Calculated properties

At the r²SCANh level, Rh$_{6}$Bi$_{3}$Te$_{8}$Se (No. 1) (far pair) shows a theoretical gap between filled and empty levels of 0.000 eV.
At the DFT-PBEsol level, MnHg7S8 (Fmm2) (close pair) shows a theoretical gap between filled and empty levels of 0.000 eV.
According to DFT-PBEsol, Sn substituting for P (next to 4 In) in In7AlP2Sb6 (Pm) (1 in 4) has a theoretical gap between filled and empty levels of 0.000 eV.
According to DSH, a selenium-for-phosphorus substitution (SeP) in wurtzite-derived Mg$_{2}$PN$_{3}$ (1 in 6) has a theoretical gap between filled and empty levels of 3.034 eV, a net spin moment of the cell of 1 μB and a largest spin moment on one atom of 0.420 μB.
According to DFT-PBEsol, ordered Cd$_{0.375}$Hg$_{0.625}$Se (No. 6) has a theoretical gap between filled and empty levels of 0.000 eV.
According to DFT (r2SCAN), a carbon-for-phosphorus substitution (CP) in ordered InP$_{0.25}$As$_{0.5}$Sb$_{0.25}$ (No. 115) (1 in 4) has a theoretical gap between filled and empty levels of 0.000 eV.
According to HISS, Mg substituting for Cr (site 1 of 2) in ScVCr2O6 (R3) (1 in 8) has a theoretical gap between filled and empty levels of 1.570 eV, a net spin moment of the cell of 14 μB and a largest spin moment on one atom of 2.611 μB.
At the r²SCAN+SOC level, a neutral zinc antisite on the sulfur site (ZnS) (next to 1 Cd and 3 Zn) in ordered Cd$_{0.25}$Zn$_{0.75}$S$_{0.5}$Te$_{0.5}$ (No. 6) (32-atom cell) shows a theoretical gap between filled and empty levels of 0.059 eV.